We ran DD-PBE0 on HSE06 geometries on the (Ti_Mg + V_Mg) complex in B1 magnesia (charge state +1, total spin 1/2, point group approx. Cs) (remark: HSE06, which gave the structure, may spread the hole too far) and found that its net unpaired spin on all magnesium atoms combined is -0.01 electrons, its net unpaired spin on all oxygen atoms combined is 1.01 electrons and its net unpaired spin on all titanium atoms combined is 0.00 electrons.